Bi4Sb2TeS8, nanosheet; HSE06@PBE; electron affinity χ 4.9 eV
Sn3S2Se4 (space group Cm, #8), nanosheet, 2-layer-thick film; PBEsol (remark: doubtful); electron affinity χ 5.2 eV
AgGaSSe (space group Cc), (010) surface, 12.3 Å film; HSE06@PBE; electron affinity χ 4.1 eV
InN (space group F-43m), (110) surface, 5.3 Å film; PBE; electron affinity χ 4.5 eV; vs measured: InN (P63mc): electron affinity 5.8 eV (approximate value)
rhombohedral Sb2Se3 (space group R-3m), sheet, 1 layer; LDA; electron affinity χ 5.1 eV; vs measured: Sb2Se3 (Pnma): electron affinity 4.15 eV
Ga2AlSbAs2 (space group P3m1), (11-20) surface, 4.1 Å film; r2SCAN; electron affinity χ 3.6 eV
Ga2AlIn3P3As3 (space group Cm, #8), (010)-oriented surface, 12.2 Å thick film; PBEsol+D3; electron affinity χ 4.0 eV
Ga4TeSeS2, sheet; LDA (remark: doubtful); electron affinity χ 4.2 eV
BN (space group P-6m2, #187), nanosheet, 2-layer-thick film; SCAN (remark: doubtful); electron affinity χ 1.1 eV; vs measured: BN (cubic, F-43m): electron affinity -0.3 eV
theta-Al2O3, (100)-oriented surface, 5.8 Å thick film; PBE; electron affinity χ 2.8 eV; vs measured: Al2O3 (phase not stated): electron affinity 1.92 eV
AgNaO (space group F-43m, #216), (110)-oriented surface, 5.9 Å thick film; PBEsol; electron affinity χ 3.4 eV
ordered In0.5Ga0.5S (space group R3m, #160), nanosheet, 4-layer-thick film; vdW-DF (remark: doubtful); electron affinity χ 5.3 eV
GeSiO4 (space group C2221), (110) surface, 10.2 Å film; HSE06 (remark: doubtful: a label or description may not fit the structure that was computed); electron affinity χ 4.0 eV
BiBaO2Cl (space group Cmcm, #63), (100)-oriented surface, 5.8 Å thick film; r2SCAN; electron affinity χ 3.3 eV
MgZnO2 (space group R3m), (11-20) surface, 4.9 Å film; HSE06@PBE; electron affinity χ 3.2 eV
GeS2 (space group P4_2/nmc, #137), nanosheet, 1L; HSE06@PBE; electron affinity χ 3.8 eV
ZnSnSSe (space group R3m, #160), nanosheet, 2-layer-thick film; MS2 (remark: doubtful); electron affinity χ 4.0 eV
HfSSe (space group P3m1, #156), nanosheet, 4-layer-thick film; PBEsol; electron affinity χ 5.2 eV
ordered W0.5Mo0.5S2 (space group Cm, #8), nanosheet, 2-layer-thick film; PBE+D3(BJ) (remark: doubtful); electron affinity χ 4.2 eV
zinc-blende GaAs (space group F-43m), (110) surface, 4.1 Å film; LDA; electron affinity χ 4.1 eV; vs measured: electron affinity 4.07 eV (single crystal, (110) face, photoelectric threshold minus gap)
AlGaInAs3 (space group Imm2, #44), (100)-oriented surface, 8.2 Å thick film; r2SCAN; electron affinity χ 4.0 eV
PbSnSSe, neutral tin on the lead site (Sn_Pb) in a sheet, 36 atoms/cell; PBE (remark: doubtful); electron affinity χ 3.3 eV
WSSe (space group P-3m1, #164), nanosheet, 2-layer-thick film; LDA; electron affinity χ 3.7 eV
C (space group R-3, #148), (10-11)-oriented surface, H-terminated 7.1 Å slab; PBEsol; electron affinity χ 1.0 eV